We ran r2SCAN+rVV10 on Bi$_{3}$OSr$_{6}$ (Cmc2$_{1}$, orthorhombic) and found that its net spin moment is 0.00 Bohr magnetons per atom.
When Be$_{2}$CuGaTe$_{4}$ (I$\bar{4}$2m, tetragonal) is calculated with r2SCAN+rVV10, the net spin moment is 0.00 Bohr magnetons per atom.
When La$_{31}$V (P4/mmm, tetragonal) is calculated with DFT (r2SCAN), the net spin moment is 0.00 Bohr magnetons per atom.
When portlandite CaH$_{2}$O$_{2}$ is calculated with r2SCAN+rVV10, the net spin moment is 0.00 Bohr magnetons per atom.
We ran hybrid DFT (HSE06) on Na3LiHf2S6 (C2/m) and found that its net spin moment is 0.00 Bohr magnetons per atom.
We ran DFT (r2SCAN) on Cu2ZnSiSeS3 (Cm) and found that its net spin moment is 0.00 Bohr magnetons per atom.
When As$_{6}$Pt$_{4}$Sr (C2/c, monoclinic) is calculated with r2SCAN+rVV10, the net spin moment is 0.00 Bohr magnetons per atom.
When GeO$_{6}$TeZn (P4$_{2}$nm, tetragonal) is calculated with r2SCAN+rVV10, the net spin moment is 0.00 Bohr magnetons per atom.
When orthorhombic O$_{3}$SnSr (Pnma, orthorhombic) is calculated with r2SCAN0, the net spin moment is 0.00 Bohr magnetons per atom.
When Hf$_{3}$Te (I$\bar{4}$, tetragonal) is calculated with r2SCAN+rVV10, the net spin moment is 0.00 Bohr magnetons per atom.
When HfO$_{4}$Zn$_{2}$ (C2/m, monoclinic) is calculated with r2SCANh, the net spin moment is 0.00 Bohr magnetons per atom.
We ran r2SCAN+rVV10 on Mg2IrAg (P4/mmm) and found that its net spin moment is 0.00 Bohr magnetons per atom.